Computed values

formula  system  functional  bond distance between W and the ligand's phenolic O [Å]  length of the bond between W and the ring N of the ligand [Å]  shortest W=O distance [Å]  longest bond from W to an oxo ligand [Å]  d(W–OH) [Å]
WO$_{2}$(C$_{9}$H$_{6}$NO)(OH)$_{2}$⁻ (aq)  distorted octahedral, singlet, ligand bound by 1 phenolic O and 1 ring N; ligand, in any protonation state: 8-hydroxyquinolinate  B3LYP-D4/C-PCM with no outer waters  2.111  2.396  1.752  1.757  1.977